According to DFT (r2SCAN), a Fe$_5$Si(0001) slab [P$\bar{3}$m1] (Fe-terminated, with Fe and Fe beneath) has a work function of 3.86 eV.

At the DFT (r2SCAN) level, the (101) surface of Ho2Al [Pnma] (ending in Al over Ho and 2 Ho) shows a surface energy of 1.25 J/m².

According to hybrid DFT (HSE06), BiCO$_3$ [R$\bar{3}$m] has a theoretical layer band gap of 3.34 eV.

According to hybrid DFT (HSE06), a HgCdTe$_2$(010) slab [Cm] (HgCdTe$_2$-terminated, with HgCdTe$_2$ beneath, from the bulk band edges) has an ionization energy of 5.39 eV.

According to DFT (r2SCAN), the (111) surface of Ca2BiO4 [Fd-3m] (ending in 1.5 O (out of 4 O) over Bi and, on the other side, ending in 2.5 O (out of 4 O) over 3 Ca) has a mean surface energy of 0.88 J/m² and a mean tensile surface stress averaged over directions of -0.3 N/m.

At the DFT (r2SCAN) level, a dilute Rh dopant in GaTi$_3$N$_2$ [P6$_3$/mmc] (remark: it replaces Ga; with a chemical potential of -0.75 eV for the replaced atom) shows a heat of solution from its element of -0.43 eV.

At the r²SCAN+rVV10 with HSE06 band edges level, substitutional Al on the Zr site in Zr$_2$SeS$_3$ [C2/m] (4i site at (0.25, 0, 0.12), under the growth conditions most favorable for the defect) (remark: further charges may be stable) shows a formation energy with Fermi level at valence band top (charge +1) of 2.04 eV, a formation energy with Fermi level at valence band top (charge 0) of 1.59 eV and a formation energy with Fermi level at valence band top (charge -1) of 1.76 eV.

According to DD-RSH-CAM, an O antisite on the F site in L-SbOF (remark: further charges may be stable) has a transition level above valence band (+1/-1) of 1.71 eV and a transition level below conduction band (+1/-1) of 3.51 eV.

At the hybrid DFT (HSE06) level, Zn vacancy in CsTmZnSe3 [Cmcm] (remark: 4f levels left out) shows a transition level above valence band (0/-2) of 0.92 eV and a transition level below conduction band (0/-2) of 2.14 eV.

At the r²SCAN+rVV10 level, Bi/Mg site exchange in La$_3$MgBi$_5$ [P6$_3$/mcm] (charge: 0) shows an energy to exchange two nearby atoms of 1.29 eV.

At the DFT (r2SCAN) level, a defect pair of a vacant O site and substitutional Si on the Hf site in HfZrO$_4$ [Pc] (chemically ordered alloy) shows a metastable transition level above valence band (+2/+1) of 3.32 eV and a metastable transition level above valence band (+1/0) of 3.44 eV.

According to hybrid DFT (HSE06), the (101) face of danburite (CaSi$_2$B$_2$O$_8$) (terminated by 2 O, with Ca beneath, from the bulk band edges) has an electron affinity of 0.81 eV.

According to DFT (r2SCAN), a neutral oxygen-site vacancy in double perovskite CuO6Sr2Te (8h site at (0.2, 0.3, 0), O-rich conditions) has a formation energy of 3.12 eV.

At the DFT (r2SCAN) level, the (10-10) surface of MnRhAs [P-62m] (ending in Mn over As) shows an outer atoms move out from slab middle (Mn) of -0.21 Å.

According to r²SCAN+rVV10 with HSE06 band edges, interstitial Sb in SrMg$_2$Sb$_2$ [P$\bar{3}$m1] (at the allowed chemical potentials that minimize its formation energy) (remark: further charges may be stable) has a formation energy with Fermi level at valence band top (charge +3) of 1.37 eV, a formation energy with Fermi level at valence band top (charge +2) of 1.60 eV, a formation energy with Fermi level at valence band top (charge +1) of 2.07 eV, a formation energy with Fermi level at valence band top (charge 0) of 2.94 eV, a formation energy with Fermi level at valence band top (charge -1) of 3.82 eV and a formation energy with Fermi level at valence band top (charge -2) of 5.62 eV.

According to hybrid DFT (HSE06), a defect pair of substitutional Zn on the Al site and substitutional Ge on the Al site in corundum (Al$_2$O$_3$) has a binding energy (positive if they attract) (Fermi level at the valence band's top) of -0.36 eV, a binding energy (positive if they attract) (Fermi level at mid-gap) of 0.68 eV and a binding energy (positive if they attract) (between neutral defects) of 5.60 eV.

According to DD-RSH-CAM, substitutional Si on the Ga site in CdGa$_4$As$_4$S [R3m] (Wyckoff site 3a, x = 0, y = 0, z = 0.4) has a transition level above valence band (+1/0) of 1.42 eV and a transition level below conduction band (+1/0) of 0.00 eV.

At the DFT (r2SCAN) level, the (110) surface of PdGe2 [Fm-3m] (ending in PdGe2 over PdGe2) shows an outer atoms move out from slab middle (Pd) of -0.12 Å and an outer atoms move out from slab middle (Ge) of 0.02 Å.

According to hybrid DFT (HSE06), a Ga$_7$BN$_8$(010) slab [Cm] (N-terminated, with Ga$_4$N$_2$ beneath, from the bulk band edges) has an electron affinity of 2.70 eV.

According to r²SCAN+U, a randomly mixed alloy of Ca$_x$Y$_{1-x}$VO$_3$ (x = 0.125) [Pnma] has a mean nearest neighbour distances (Ca–O) of 2.49 Å and a mean nearest neighbour distances (Y–O) of 2.42 Å.

At the DFT (r2SCAN) level, a NbRuP(001) slab [Pnma] (Nb-terminated, with P beneath) shows a work function of 3.96 eV.

According to DFT (r2SCAN), the (001) surface of ZrPd5 [Cmmm] (ending in ZrPd2 over 3 Pd) has a work function of 4.34 eV.

According to DFT (r2SCAN), a MgZn2-type HfAl$_2$(10$\bar{1}$1) slab (terminated by half a layer of Hf, with 2 Al beneath) has a work function of 4.00 eV.

According to r²SCAN+rVV10 with HSE06 band edges, substitutional Ga on the Ge site in GeSb$_4$S$_7$ [P2$_1$/m] (remark: further charges may be stable) has a transition level above valence band (+1/-1) of 0.96 eV and a transition level below conduction band (+1/-1) of 0.67 eV.

According to r²SCAN+rVV10 with HSE06 band edges, substitutional Br on the S site in HfS$_3$ [Cmcm] (Wyckoff 4c, x = 0, y = 0.72, z = 0.25) has a transition level above valence band (+1/-1) of 1.28 eV, a transition level below conduction band (+1/-1) of 0.51 eV, a transition level above valence band (-1/-3) of 1.76 eV and a transition level below conduction band (-1/-3) of 0.03 eV.

According to r²SCAN+rVV10, SrSb$_2$ [P2$_1$/m] has a nearest neighbours (Sb–Sb) of 2.90 Å and a nearest neighbours (Sr–Sb) of 3.39 Å.

At the DFT (r2SCAN) level, a LaMg$_2$NbN$_4$(110) slab [Pmn2$_1$] (La-terminated, with N beneath) shows an empty surface states below conduction bottom of 0.56 eV and a tensile surface stress averaged over directions of 1.0 N/m.

According to DFT (r2SCAN), a LaAl(001) slab [Cmcm] (terminated by half a layer of Al, with La$_2$Al beneath) has a surface energy of 1.02 J/m².

At the r²SCAN+rVV10 level, a Sr$_6$Bi$_3$O$_2$(101) slab [I4/mmm] (Sr-terminated, with O beneath) shows a surface energy of 0.66 J/m².

According to r²SCAN with HSE06 band edges, an Ag antisite on the Cd site in wurtz-stannite Ag$_2$CdGeS$_4$ has a transition level above valence band (0/-1) of 0.11 eV and a transition level below conduction band (0/-1) of 1.65 eV.

According to hybrid DFT (HSE06), a defect pair of a vacant O site and substitutional Al on the Ga site in InGaZnO$_4$ [P2/m] (chemically ordered alloy) has a binding energy (positive if they attract) (Al_Ga(0) + v_O(+2) → Al_Ga–v_O(+2)) of 0.10 eV and a binding energy (positive if they attract) (Al_Ga(0) + v_O(0) → Al_Ga–v_O(0)) of 0.07 eV.

At the DFT (r2SCAN) level, a Sn$_2$OF$_5$(11$\bar{1}$) slab [C2/m] (F-terminated, with F, F, Sn and F beneath and, on the other side, F-terminated, with SnO beneath) shows a mean surface energy of 0.52 J/m² and a mean tensile surface stress averaged over directions of 0.3 N/m.